Simulation summary

Within PBEsol, Sn4AsP3 (Pm-3m) is found to have a ρ of 6.186 g/cc, an average nearest-neighbour interatomic distance of 2.784 angstrom, a lattice parameter a of 5.567 angstrom, a P–neighbour distance averaged over the 6 closest atoms of 2.784 angstrom and an As–neighbour distance averaged over the 6 closest atoms of 2.784 angstrom.
The (100) face of HfZrO4 (Pmmn) (d_slab = 5.4 Å) was studied in HSE06@PBE, where its EA equals 1.65 eV.
V3MoO6 (R3) was studied in PBE (remark: doubtful), where its average DOS within approximately ±0.4 eV of the Fermi level equals 0.417 states/eV per atom, its electron spin polarization in an energy window around EF equals 32.56 % and its max. atomic spin moment ms equals 1.275 μB.
Within PBE, Sn3GeF8 (C2) is found to have a bulk elastic modulus of 8 GPa.
Ga8P5N3 (I-4m2) was studied in WC (remark: doubtful: it includes the strain energy of another functional's geometry), where its E_f equals -0.22 eV atom⁻¹.
VMn7N2 (P4/mmm) was studied in MACE-MPA-0 (machine-learned potential), where its E_f equals -0.29 eV atom⁻¹.
The (001) face of rock-salt LaP (d_slab = 12.0 Å) was studied in PBE, where its work function Φ equals 3.62 eV.
jacutingaite (Pt2HgSe3) was studied in optB88-vdW, where its average DOS within approximately ±0.4 eV of the Fermi level equals 0.197 states/eV per atom.
An oxygen dopant on a nitrogen site (site 3 of 4) in WMoN2 (P3m1) (1/16 substitution) was studied in r2SCAN+D3(BJ)-ATM, where its average DOS within approximately ±0.4 eV of the Fermi level equals 0.339 states/eV per atom.
Within r²SCAN, AgTeSe2 (I4/mmm) is found to have a ρ of 6.959 g/cc, an average nearest-neighbour interatomic distance of 2.862 angstrom, a lattice parameter a of 5.724 angstrom, a cell parameter along the c axis of 5.731 angstrom, a Te–neighbour distance averaged over the 6 closest atoms of 2.863 angstrom and a Se–neighbour distance averaged over the 6 closest atoms of 2.863 angstrom.
Within PBEsol, an antimony dopant on a selenium site (site 1 of 3) in Zn6S2Se3Te (P3m1) (1/9 substitution) (remark: doubtful) is found to have a total spin moment ms of the cell of 0.250 μB and a max. atomic spin moment ms of 0.047 μB.
Within LDA, a sheet of GeSb2Te4 (R3m) (2 layers) (remark: doubtful) is found to have a work function Φ of 4.43 eV.
The (11-20) face of SnGe4SeTe4 (R3m) (d_slab = 6.3 Å) was studied in TPSS, where its EA equals 4.24 eV.
Within PBE+D3(BJ), BiSbTe3 (C2/m) (remark: doubtful: the gap is so narrow that the bands may be crossed or inverted) is found to have a calculated Eg of 0.09 eV.
Within MACE-MPA-0 (machine-learned potential), a bismuth dopant on a tin site in MgCu2Sn (P63/mmc) (1/6 substitution) is found to have a ΔE_sub of 0.76 eV.
Within HSE06@PBE, the (11-20) face of AlGa2As3 (P3m1) (d_slab = 8.0 Å) is found to have an ionization energy of 5.50 eV.
Sb substituting for Sn in InSnO3Br (Pmmm) (1 in 4) was studied in PBEsol, where its lattice parameter a equals 3.580 angstrom, its unit-cell edge length b equals 4.017 angstrom, its cell parameter along the c axis equals 6.628 angstrom, its mean dopant–neighbour distance over the 6 closest atoms equals 2.084 angstrom and its lattice volume change on a per-atom basis equals 0.384 %.
Within PBEsol, a silver dopant on a platinum site in PdPtTe2 (P21/m) (with 12.5% silver) is found to have an average DOS within approximately ±0.4 eV of the Fermi level of 0.478 states/eV per atom.
Within PBEsol, a (100)-oriented slab of Ag2NiSn (about 9 Å thick, orientation given in the ordered crystal's axes, with copper in place of the outermost nickel) is found to have a work function Φ of 4.70 eV.
Within PBE, the (010) surface of MnP-type PdGe (Pnma) (7.2 Å film) is found to have an average DOS within approximately ±0.4 eV of the Fermi level of 0.437 states/eV per atom.
Within PBEsol, a platinum dopant on a palladium site in vacancy-ordered double perovskite Cs2PdI6 (1/4 substitution) is found to have a ΔE_sub of -0.14 eV.
Within PBE, the (010) face of TiTaAl4 (Amm2) (d_slab = 5.8 Å) (remark: doubtful: it includes the strain energy of another functional's geometry) is found to have an E_surf of 1.78 J/m^2.
The (10-10) face of W2Ta (P-3m1) (d_slab = 3.9 Å) was studied in PBE, where its average nearest-neighbour interatomic distance equals 2.510 angstrom, its extent of the slab's atomic coordinates along the surface normal equals 2.300 angstrom and its minimum nearest-neighbour distance equals 2.378 angstrom.
The (100) face of anti-K2NiF4-type Ca4P2O (d_slab = 8.9 Å) was studied in HSE06, where its calculated Eg equals 1.33 eV.
Within PBE, the (100) face of α-ThSi2-type LaSi2 (d_slab = 8.7 Å) is found to have an average nearest-neighbour interatomic distance of 2.597 angstrom, an extent of the slab's atomic coordinates along the surface normal of 6.479 angstrom and a minimum nearest-neighbour distance of 2.332 angstrom.
The (11-20) face of CdBe4S3Se2 (R3m) (d_slab = 3.6 Å) was studied in HSE06, where its EA equals 2.75 eV.
Within PBE, the (101) face of CoNiSi4 (P4/mmm) (d_slab = 12.3 Å) is found to have a work function Φ of 4.90 eV.
The (110) face of full-Heusler LiIrGa2 (d_slab = 8.5 Å) was studied in PBEsol, where its work function Φ equals 4.11 eV.
Within PBE, a neutral Si vacancy in Mg2SnSiN4 (I-4) (32-atom cell) (remark: doubtful) is found to have a max. atomic spin moment ms of 0.560 μB.
ScTaS6 (Pm) was studied in r2SCAN+D3(BJ), where its lattice parameter a equals 5.060 angstrom, its unit-cell edge length b equals 3.449 angstrom, its cell parameter along the c axis equals 8.978 angstrom, its ρ equals 4.468 g/cc, its average nearest-neighbour interatomic distance equals 2.284 angstrom and its lattice parameter β (conventional cell) equals 97.15 °.
A neutral zinc-on-copper antisite defect (site 2 of 2) in kesterite-type Cu2ZnSiSe4 (vs. pure elements, 32 atoms/cell) was studied in LDA (remark: doubtful: it includes the strain energy of another functional's geometry), where its formation enthalpy equals 0.61 eV.
Within PBE, Y2Al5In (I4/mmm) is found to have an E_f of -0.40 eV atom⁻¹.